Formula; Symmetry; System; Method; Substitution energy E_sub [eV]
cubic CuBC4N4; P-43m; Ti-for-Cu substitution, 1 in every 4 substituted; r2SCAN+rVV10; -0.48